orthorhombic intermetallic SrCaAgZn (Amm2) / r²SCAN / electrons per atom (filled shells, Ag 4d): 9.9 / band centre from the Fermi level (filled shells, Ag 4d): -5.15 eV / electrons per atom (filled shells, Zn 3d): 10 / band centre from the Fermi level (filled shells, Zn 3d): -7.42 eV
monoclinic Re3P4 (rhenium phosphide) (C2/m) / r²SCAN / electrons per atom (filled shells, Re 5d): 6.0 / band centre from the Fermi level (filled shells, Re 5d): -3.31 eV / electrons per atom (filled shells, P 3p): 3.4 / band centre from the Fermi level (filled shells, P 3p): -4.61 eV
cubic Cd4Be3Si3O12Se (P-43n) / r²SCAN / electrons per atom (filled shells, Cd 4d): 9.9 / band centre from the valence band top (filled shells, Cd 4d): -6.12 eV / electrons per atom (filled shells, Si 3p): 0.9 / band centre from the valence band top (filled shells, Si 3p): -3.76 eV / electrons per atom (filled shells, O 2p): 5.2 / band centre from the valence band top (filled shells, O 2p): -2.33 eV
monoclinic NbNi2TeSe2 (P21/m) / r2SCAN+rVV10 / electrons per atom (filled shells, Ni 3d): 8.8 / band centre from the Fermi level (filled shells, Ni 3d): -1.94 eV / electrons per atom (filled shells, Nb 4d): 4.3 / band centre from the Fermi level (filled shells, Nb 4d): -3.04 eV / electrons per atom (filled shells, Te 5s): 1.8 / band centre from the Fermi level (filled shells, Te 5s): -11.64 eV
monoclinic Bi5Cu4S10 (bismuth copper sulfide) (C2/m) / r²SCAN / electrons per atom (filled shells, Bi 6s): 1.9 / band centre from the Fermi level (filled shells, Bi 6s): -10.56 eV / electrons per atom (filled shells, Bi 6p): 2.2 / electrons per atom (filled shells, Cu 3d): 9.7 / band centre from the Fermi level (filled shells, Cu 3d): -1.93 eV / electrons per atom (filled shells, S 3p): 4.7
La2MgCu3Zn4 (P-4m2) / r²SCAN / electrons per atom (filled shells, La 5d): 2.7 / band centre from the Fermi level (filled shells, La 5d): -2.06 eV / electrons per atom (filled shells, La 4f): 0.2 / band centre from the Fermi level (filled shells, La 4f): -1.47 eV / electrons per atom (filled shells, Cu 3d): 9.8 / band centre from the Fermi level (filled shells, Cu 3d): -3.12 eV
monoclinic Bi8Ti4O21 (bismuth titanium oxide) (C2) / r²SCAN / electrons per atom (filled shells, O 2p): 4.9 / band centre from the valence band top (filled shells, O 2p): -2.47 eV
CaLaPd4Ga2 (P-6m2) / r²SCAN / electrons per atom (filled shells, Ga 4s): 1.3 / band centre from the Fermi level (filled shells, Ga 4s): -6.70 eV / electrons per atom (filled shells, Ga 4p): 2.2 / band centre from the Fermi level (filled shells, Ga 4p): -2.87 eV